Simulation summary

(0001) face of ruthenium with atomic oxygen adsorbed in one of every four hcp hollows (2×2 periodicity), reaction H2 → H* + H* (on the surface's metal atoms), 1.01 nm² cell by RPBE//r2SCAN+rVV10 (remark: not checked against measurements) → ΔE, separated reactants → adsorbed products, annealed surface -0.36 eV
clean Mo(110) surface, reaction Hf(NMe2)4 → C8H23HfN4* + H* (by C-H scission; Hf(NMe2)4 = tetrakis(dimethylamido)hafnium) at a full inhibitor layer of butanal (bound by butanal → C4H7O* + ½ H2; 5.9 per nm²), less one molecule per cell,, 1.54 nm² cell by optB88-vdW//r2SCAN+rVV10 (remark: not checked against measurements; a product has no bond to the surface, and might desorb) → ΔE, separated reactants → adsorbed products 0.13 eV
the reaction AlH2(N(CH3)3)* → AlH(N(CH3)3)* + H* on Ir(111) by optB88-vdW//rev-vdW-DF2 (remark: this method puts whole depositions too far uphill; a bond is so stretched that an adsorbate may be little more than its pieces) → ΔE of reaction with adsorbates at infinite separation -0.03 eV
amorphous HfO<sub>2</sub> surface bearing 6.7 OH groups per nm², reaction [C4H9O3P]H* + Hf(OtBu)4 → [C4H9O3P]Hf(OtBu)3* + tBuOH (Hf(OtBu)4 = tetrakis(tert-butoxo)hafnium) at a full inhibitor layer of butylphosphonic acid (bound by BuPO3H2 + OH* → PC4H10O3* + H2O; 3.3 per nm²), less one molecule per cell,, 1.19 nm² cell by rev-vdW-DF2//r2SCAN+rVV10 (remark: not checked against measurements; one patch of a glass that a learned potential made; other bonds change too) → ΔE, separated reactants → adsorbed products -0.84 eV, overall energy change of reaction from isolated reactants to isolated products -0.10 eV
H loss from cyclo[CH<sub>2</sub>CH<sub>2</sub>CH<sub>2</sub>CH<sub>2</sub>CH<sub>2</sub>]* to the surface, giving cyclo[CH<sub>2</sub>CH<sub>2</sub>CH<sub>2</sub>CH<sub>2</sub>CH]* + H*, on Rh(111) by rev-vdW-DF2 (remark: not checked against measurements) → ΔE of reaction with adsorbates at infinite separation -0.03 eV
amorphous SiO2, reaction Si-O + NH3 → Si-NH2 + H-O of one molecule with one Si-O bond, at one 1.63 Å bond picked for a low transition state, with the attacked Si bonded to 4 O, and the leaving O to 2 Si at an angle of 143° to the bond by r2SCAN+rVV10 (remark: this method missed its lab check on reaction energies; a learned potential made the glass) → Δ<sub>r</sub>E relative to the infinitely separated molecule and glass, negative if exoergic -0.37 eV